{"compound": "ordered Hf0.5Zr0.5O2", "space_group": "Pc", "system": "N_O-Al_Zr pair, polar orthorhombic phase, Hf and Zr in alternate (001) planes, charge -1, spin 1/2, on the O site with 1 Hf and 2 Zr at a mean 2.11 Å, about C1 symmetry, nucleus: Zr with 6 O at 2.02 to 2.35 Å and 1 N at 2.25 Å, 2.25 Å from the atom with the most spin", "method": "DD-PBE0 on HSE06 geometries", "remark": "the isotropic part lacks core polarization", "axial ⁹¹Zr hyperfine coupling b (A∥ = a + 2b) [MHz]": -0.75}
{"compound": "monoclinic ZrO2", "space_group": "P21/c", "system": "Nb on Zr's site next to interstitial F, charge -1, spin 1/2, about C1 symmetry, nucleus: Zr with 7 O at 2.06 to 2.24 Å, 3.42 Å from the atom with the most spin", "method": "PBEsol on HSE06 geometries", "remark": "hardly checked against measurements for such a metal; the isotropic part lacks core polarization", "axial ⁹¹Zr hyperfine coupling b (A∥ = a + 2b) [MHz]": 0.66}